Simulation summary

PBE gives 2H delafossite copper gallium oxide (-1.5% (0001) biaxial strain, out-of-plane dimension fixed) a mean distance to the closest neighbouring atom of 1.899 angstrom, a shortest Cu nearest-neighbour distance of 1.865 angstrom and a longest Cu bond length in the first coordination shell of 1.865 angstrom.
LDA predicts that ThSi (thorium monosilicide) [P6<sub>3</sub>/mmc] (ε = +3% along [0001], all other strain components zero) has a DOS within ~0.2 eV of E<sub>F</sub> of 0.401 states/eV per atom, a ⟨v<sub>F</sub>⟩ of 2.642 10⁵ m/s, an E(ε) − E(0) of 15.53 meV atom⁻¹ and a longitudinal stress in uniaxial tension (+) or compression (−) of 4.998 GPa.
PBEsol predicts that ordered In<sub>0.125</sub>Ga<sub>0.75</sub>Al<sub>0.125</sub>N [Pm] (ε<sub>biax</sub> = +0.5% in the (010) plane) has a volume of 11.8 Å³ per atom.
PET-MAD-S 1.6 (machine-learned potential) gives CdPb<sub>3</sub>SeTe<sub>3</sub> [Amm2] ([010]–[100] shear strain: +1.2%) an E(ε) − E(0) of 0.159 meV atom⁻¹ and a stress in shear of 0.129 GPa.